Computed values

formula, space group, system, theory, remark, result
Mo(110) (clean surface), -, "reaction MoCl5 → MoCl4* + Cl* at a full inhibitor layer of benzotriazole (bound by benzotriazole → C6H5N3*; 2.0 per nm²), less one molecule per cell,, supercell area 1.54 nm², p_gas = 10 Pa", transition-state theory on r2SCAN+rVV10, not checked against measurements; an upper limit; with estimated vibrations, decadic logarithm of the reaction probability per incident molecule at 400 °C 0.0
Ru(0001) (clean surface), -, "reaction Ru(tmm)(CO)3 → Ru(tmm)(CO)2* + CO* (Ru(tmm)(CO)3 = tricarbonyl(trimethylenemethane)ruthenium) at a full inhibitor layer of ethanethiol (bound by EtSH → C2H5S* + ½ H2; 6.3 per nm²), supercell area 1.57 nm², p_gas = 10 Pa", transition-state theory on rev-vdW-DF2//r2SCAN+rVV10, "not checked against measurements; a higher saddle may lie on the way; a spectator ligand has slipped on or left its metal; an unconfirmed saddle; the inhibitors move aside, over an unknown barrier; with estimated vibrations", "log10 of the surface reaction rate constant relative to the adsorbed state, k in s⁻¹, T = 250 °C -12.7"
MoSi2, I4/mmm, interstitial P, r²SCAN, not checked against measurements; may not be converged with the cell's size, "E_f − E_f,min for P sites, Mo-rich limit bounded by zero native defect formation energy 6.99 eV; E_f − E_f,min for P sites, Si-rich limit bounded by zero native defect formation energy 4.04 eV; formation energy relative to the most stable P site, at the midpoint of the chemical potential range 5.51 eV"
elemental silicon, -, "C_Si–V_Si complex, charge +1, spin 1/2, about C3v symmetry, nucleus: Si with 4 Si at 2.35 to 2.41 Å, 3.75 Å from the atom with the most spin, mean of 6 alike", HSE06, sensitive to the k-mesh; the isotropic part lacks core polarization, ²⁹Si isotropic hyperfine coupling constant -7.11 MHz; b(²⁹Si) (A∥ = a + 2b) -1.49 MHz
La on Al's site in a stack of amorphous Al2O3 between TaN(001) electrodes with 4.8 more O per nm², -, "2.6 Å from the outer electrode plane, interface 1, nearest neighbours 4 O, 8.0×10¹³ per cm²", HSE06, one site in one model, Bader electron transfer from the defect to the electrode 0.06; Q_Bader(La) 2.16 e
"CoCp2 adsorbed on bare α-quartz SiO2(0001), closed by siloxane bridges", -, 0.70 intact molecules per nm², RPBE-D3//r2SCAN+rVV10, not checked against measurements, adsorption energy E_ads (negative = exothermic) -0.46 eV
aqueous-phase H3PO4 attack cleaving the B–O linkage of a B(OH)F-OSi(OH)3 cluster representing borosilicate glass, -, "explicit solvation by 3 further H2O, 1 mol dm⁻³ etchant, by an associative mechanism", r2SCAN-D4/SMD//B3LYP-D4, this method missed its lab check, "G_rel of the reactant complex (RC) at 25 °C, with the infinitely separated reactants set to zero 10.4 kJ/mol; free energy of intermediate 1 (adduct) at 25 °C with respect to the separated reactants -11.3 kJ/mol; Gibbs free energy change from the isolated reactants to the second transition state (involving 2 H transfers) at 25 °C 23.8 kJ/mol; ΔG(IM2) relative to isolated reactants (adduct, T = 25 °C) 23.1 kJ/mol; Gibbs free energy of TS3 (B-O bond cleavage) relative to the separated reactants at 25 °C 33.0 kJ/mol; free energy of the product complex with respect to the isolated reactants at 25 °C 13.3 kJ/mol"
heterostructure of two (110)-oriented body-centered cubic molybdenum leads separated by 4 atomic planes of (001)-oriented ZrN in the rock-salt structure, -, "layers named in order from the bottom, domain matching 6:4:6 in surface cells, strain within 2%, close-packed rows offset in azimuth by 11° then 11° relative to the preceding layer", PBEsol + Landauer transport, the same calculation in r2SCAN missed its lab check on sharp joins of pure metals; an idealized interface, "specific resistance (resistance × area) 2.07 fΩ m²; mean electron reflectivity 71.5 %; area-normalised Landauer conductance, G/A 0.3459 ×10¹⁵ S/m²"
hexagonal TaInS2, P-6m2, -, RPBE, -, lattice constant a 3.367 angstrom; c-axis length 9.139 angstrom
LaRu3Si2, P6/mmm, r2SCAN structure, PBEsol + Boltzmann transport with a constant mean free path, the same calculation in r2SCAN missed its lab check; the mean Hall coefficient's sign depends on the scattering that is assumed; so anisotropic that a polycrystal's value can lie far from the mean, "ordinary R_H at 295 K (H ∥ a, low-field limit, negative if electron-like) 1.23 ×10⁻¹⁰ m³/C; ordinary Hall resistivity per unit field ρ_H/B at 295 K for weak B along c (negative for electron-like conduction) -11.9 ×10⁻¹⁰ m³/C; low-field ordinary Hall constant at 295 K, averaged over field directions (positive if hole-like) -3.15 ×10⁻¹⁰ m³/C"
non-crystalline Al2O3 with 7.2 surface OH groups per square nanometer, -, "reaction O-H* + HfCl4 → O-HfCl3* + HCl at a full inhibitor layer of (dimethylamino)trimethylsilane (bound by SiMe3(NMe2) + H* → SiC3H9* + C2H7N; 2.7 per nm²), less one molecule per cell,, supercell area 1.11 nm², p_gas = 10 Pa", transition-state theory on HSE06-D3(BJ)//r2SCAN+rVV10, not checked against measurements; one patch of a glass that a learned potential made; the slab has a lower form; with estimated vibrations, "Arrhenius activation energy E_a with the adsorbed state as initial state, T = 250 °C 0.97 eV; log10 of the surface reaction rate constant relative to the adsorbed state, k in s⁻¹, T = 250 °C 3.8; log10(k_rev/s⁻¹) at 250 °C 11.8; decadic logarithm of the reaction probability per incident molecule at 250 °C 0.0"
amorphous In-Ga-Zn-O (In:Ga:Zn = 2:1:3), -, "Ga atom (bonded to 5 O; to 4 O without the defect; 3.83 Å from the defect) at an O vacancy holding one H (charge -1; as H on metal; the missing O was bonded to 2 In and 2 Zn; nearest metals Zn at 1.9 Å, In at 1.9 Å, Zn at 2.3 Å, In at 2.6 Å and Zn at 3.7 Å)", HSE06 on r2SCAN geometries, "such values missed their lab check; a learned potential made the glass; it may ionize in a larger cell; metals trap two of the electrons, and in HSE06 such forms are almost never as stable as charge +1; the sign means little, as η is near 1", ⁷¹Ga quadrupole coupling constant (C_Q) -9.5 MHz
monoclinic (P21/c) Hf0.5Zr0.5O2 with La on 6.25% of the cation sites and Ta on 6.25% of the cation sites, -, "stress-free, one quasi-random Hf14Zr14La2Ta2O64 cell", r²SCAN, not checked against measurements, mean optical dielectric constant 4.73
product complex of the gas-phase protolysis ScCp3 + HI → ScCp2I + CpH, -, multiplicity: singlet, ωB97X-D3(BJ), -, hydrogen–carbon distance for the bond that the reaction forms 1.10 angstrom; Mayer bond index of the H-C bond that the reaction creates 0.90
ScF3(100) at its fivefold site, -, "reaction Sc* + 3 F* + 3 Si(CH3)3(OCH3)(g) → Sc vacancy + Sc(OCH3)3(g) + 3 SiF(CH3)3(g) at a top Sc atom (originally bonded to 5 F), 1.62 nm² cell", HSE06-D3(BJ)//r2SCAN+rVV10, r2SCAN+rVV10 missed its lab check on which materials etch; the vacancy's form may be peculiar to r2SCAN+rVV10, overall reaction energy per atom removed 5.82 eV
non-crystalline HfO2 carrying 6.7 OH per nm² of surface, -, "C atom (bonded to 3 H and C; one of 3 alike) of intact adsorbed NEt3, adsorption density 0.84 nm⁻²", r2SCAN on r2SCAN+rVV10 geometries, "one small patch, and a learned potential made the glass", "atoms-in-molecules (AIM) charge on C in the ground state -0.02 e; Bader charge of C with the core hole (hole charge included) -1.13 e; screening electrons gained by the adsorbate with the core hole (Bader count, which overstates charge transfer) 0.09; max–min spread in initial-state C 1s chemical shifts among like atoms 0.34 eV"